{"formula": "TaNb3C2", "sg": "Pmn21", "case": "neutral C vacancy (next to 4 Nb and 2 Ta), 24-atom cell", "xc": "r2SCAN meta-GGA", "mean outward relaxation of the nearest neighbours around the defect [Å]": 0.036, "displacement d_max of the most displaced host atom [Å]": 0.069}
{"formula": "Mn5Co3", "sg": "No. 65", "case": "neutral Mn vacancy defect (VMn) (site 2 of 3), 32-atom cell", "xc": "DFT (PBEsol)", "remark": "doubtful", "mean outward relaxation of the nearest neighbours around the defect [Å]": -0.029, "displacement d_max of the most displaced host atom [Å]": 0.065}
{"formula": "PtNi6Ge", "sg": "No. 187", "case": "neutral Pt antisite on the Ni site (PtNi) (site 2 of 2), 24-atom cell", "xc": "DFT (PBEsol)", "mean outward relaxation of the nearest neighbours around the defect [Å]": 0.049, "displacement d_max of the most displaced host atom [Å]": 0.079}
{"formula": "MgHfFe4", "sg": "No. 216", "case": "neutral Hf antisite on the Mg site (HfMg), 24-atom cell", "xc": "DFT (PBEsol)", "mean outward relaxation of the nearest neighbours around the defect [Å]": 0.010, "displacement d_max of the most displaced host atom [Å]": 0.049}
{"formula": "In3AlAs4", "sg": "No. 38", "case": "neutral In antisite on the Al site (InAl), 32-atom cell", "xc": "r2SCAN meta-GGA", "mean outward relaxation of the nearest neighbours around the defect [Å]": 0.141, "displacement d_max of the most displaced host atom [Å]": 0.151}
{"formula": "La3Zn2Ga", "sg": "Cmmm", "case": "neutral La-on-Zn antisite, 24-atom cell", "xc": "r2SCAN meta-GGA", "mean outward relaxation of the nearest neighbours around the defect [Å]": 0.184, "displacement d_max of the most displaced host atom [Å]": 0.288}
{"formula": "InGa3P4", "sg": "No. 115", "case": "neutral P antisite on the In site (PIn), 32-atom cell", "xc": "HSE06 hybrid DFT", "mean outward relaxation of the nearest neighbours around the defect [Å]": -0.078, "displacement d_max of the most displaced host atom [Å]": 0.080}
{"formula": "Ca4MgSe5", "sg": "No. 166", "case": "neutral Ca vacancy defect (VCa) (site 1 of 2), 30-atom cell", "xc": "r2SCAN meta-GGA", "mean outward relaxation of the nearest neighbours around the defect [Å]": 0.060, "displacement d_max of the most displaced host atom [Å]": 0.067}
{"formula": "SrCoNiP2", "sg": "No. 119", "case": "neutral P antisite on the Ni site (PNi), 25-atom cell", "xc": "DFT (PBEsol)", "mean outward relaxation of the nearest neighbours around the defect [Å]": 0.056, "displacement d_max of the most displaced host atom [Å]": 0.442}
{"formula": "Pb4S2SeTe", "sg": "C2", "case": "neutral S-on-Se antisite, 32-atom cell", "xc": "r2SCAN meta-GGA", "mean outward relaxation of the nearest neighbours around the defect [Å]": -0.055, "displacement d_max of the most displaced host atom [Å]": 0.097}
{"formula": "HfTi2In", "sg": "No. 123", "case": "neutral Hf antisite on the In site (HfIn), 32-atom cell", "xc": "r2SCAN meta-GGA", "mean outward relaxation of the nearest neighbours around the defect [Å]": -0.013, "displacement d_max of the most displaced host atom [Å]": 0.020}
{"formula": "YIn6GaN8", "sg": "No. 111", "case": "neutral N vacancy defect (VN) (next to 3 In and 1 Y), 32-atom cell", "xc": "r2SCAN meta-GGA", "mean outward relaxation of the nearest neighbours around the defect [Å]": -0.086, "displacement d_max of the most displaced host atom [Å]": 0.100}
{"formula": "Ti3Te", "sg": "No. 223", "case": "neutral Ti antisite on the Te site (TiTe), 32-atom cell", "xc": "r2SCAN meta-GGA", "mean outward relaxation of the nearest neighbours around the defect [Å]": -0.055, "displacement d_max of the most displaced host atom [Å]": 0.058}
{"formula": "NbPdCu4", "sg": "No. 216", "case": "neutral Cu antisite on the Nb site (CuNb), 24-atom cell", "xc": "r2SCAN meta-GGA", "mean outward relaxation of the nearest neighbours around the defect [Å]": 0.001, "displacement d_max of the most displaced host atom [Å]": 0.101}
{"formula": "VHf4TaC6", "sg": "P1", "case": "neutral V-on-Hf antisite (site 3 of 4), 36-atom cell", "xc": "r2SCAN meta-GGA", "mean outward relaxation of the nearest neighbours around the defect [Å]": -0.043, "displacement d_max of the most displaced host atom [Å]": 0.076}
{"formula": "HfZrO4", "sg": "No. 109", "case": "neutral Hf vacancy defect (VHf), 48-atom cell", "xc": "r2SCAN meta-GGA", "remark": "doubtful: the result may have an error that comes from the set-up or the analysis", "mean outward relaxation of the nearest neighbours around the defect [Å]": 0.037}